Formula	Symmetry	Method	Remark	ω_max(Γ) [cm-1]
Li2TlP	Fm-3m	DFT (LDA)	without LO-TO splitting	288